LAK on r²SCAN geometries run on amorphous In-Zn mixed oxide with a molar In-to-Zn ratio of 1:2, Zn atom (bonded to 4 O; 3.34 Å from the defect) at interstitial H (charge -1; as H on metal; nearest metals Zn at 1.7 Å, Zn at 2.0 Å, In at 2.0 Å, In at 2.8 Å and Zn at 3.3 Å) (remark: such values missed their lab check; a learned potential made the glass; it may ionize in a larger cell; usually not the lowest form at this charge) finished: ⁶⁷Zn quadrupole coupling C_Q (eQV_zz/h) = 13.3 MHz
LAK on r²SCAN geometries run on amorphous Ga-Zn mixed oxide with a molar Ga-to-Zn ratio of 1:2, Zn atom (bonded to 4 O; 3.91 Å from the defect) at interstitial H (charge -1; as a hydroxyl; nearest metals Zn at 2.4 Å, Ga at 2.6 Å, Zn at 2.6 Å, Ga at 2.6 Å and Zn at 3.0 Å) (remark: such values missed their lab check; a learned potential made the glass; metals trap two of the electrons, and in HSE06 such forms are almost never as stable as charge +1) finished: ⁶⁷Zn quadrupole coupling C_Q (eQV_zz/h) = 40.3 MHz
HSE06 on r²SCAN geometries run on amorphous Ga-Zn oxide (Ga:Zn = 1:5), Zn atom (bonded to 4 O; to 3 O without the defect; 3.91 Å from the defect) at an O vacancy holding two H (charge 0; as two H on metals; the missing O was bonded to 1 Ga and 3 Zn; nearest metals Zn at 1.6 Å, Ga at 2.0 Å, Zn at 2.2 Å, Zn at 2.3 Å and Ga at 3.3 Å) (remark: such values missed their lab check; a learned potential made the glass) finished: ⁶⁷Zn quadrupole coupling C_Q (eQV_zz/h) = -40.9 MHz
HSE06 on r²SCAN geometries run on amorphous In-Ga-Zn-O (In:Ga:Zn = 5:1:6), Zn atom (bonded to 4 O; 3.18 Å from the defect) at interstitial H (charge +1; as a hydroxyl; nearest metals In at 2.5 Å, In at 2.6 Å, In at 2.7 Å, Ga at 2.7 Å and Zn at 3.0 Å) (remark: such values missed their lab check; a learned potential made the glass) finished: ⁶⁷Zn quadrupole coupling C_Q (eQV_zz/h) = -18.6 MHz
r2SCAN run on a-InGaZnO4 cooled at a rate of 270 × 10¹² K/s, Zn atom (bonded to 5 O; to 3 O without the defect; 2.26 Å from the defect) at an O vacancy with one H 4.6 Å away (charge +1; as H on metal; the missing O was bonded to 1 In and 3 Zn; the metals nearest to the vacant site are Zn at 1.9 Å, Zn at 2.3 Å, In at 2.6 Å, Zn at 2.9 Å and Ga at 3.2 Å) (remark: such values missed their lab check; a learned potential made the glass; includes a lasting rearrangement of the glass) finished: ⁶⁷Zn quadrupole coupling C_Q (eQV_zz/h) = 28.1 MHz, asymmetry ηQ of the quadrupole coupling tensor = 0.57
r²SCAN with semicore states run on amorphous Ga-Zn mixed oxide with a molar Ga-to-Zn ratio of 2:1, Zn atom (bonded to 4 O at 1.97 to 2.02 Å), no defects, quench #6 (remark: such values missed their lab check; a learned potential made the glass; the sign means little, as η is near 1) finished: ⁶⁷Zn quadrupole coupling C_Q (eQV_zz/h) = -6.3 MHz
HSE06 on r²SCAN geometries run on amorphous In-Zn mixed oxide with a molar In-to-Zn ratio of 1:1, Zn atom (bonded to 4 O; 3.87 Å from the defect) at an O vacancy (charge 0; the missing O was bonded to 4 In; nearest metals In at 1.4 Å, In at 2.0 Å, In at 2.4 Å, In at 2.5 Å and Zn at 3.3 Å) (remark: such values missed their lab check; a learned potential made the glass) finished: ⁶⁷Zn quadrupole coupling C_Q (eQV_zz/h) = 20.7 MHz
r2SCAN run on amorphous Ga-Zn mixed oxide with a molar Ga-to-Zn ratio of 1:1, Zn atom (bonded to 4 O; 3.66 Å from the defect) at an O vacancy holding two H (charge +2; as one H on metal and a hydroxyl; the missing O was bonded to 2 Ga and 1 Zn; nearest metals Ga at 1.5 Å, Zn at 2.4 Å, Ga at 2.5 Å, Zn at 3.1 Å and Zn at 3.3 Å) (remark: such values missed their lab check; a learned potential made the glass) finished: ⁶⁷Zn quadrupole coupling C_Q (eQV_zz/h) = 30.7 MHz, asymmetry ηQ of the quadrupole coupling tensor = 0.48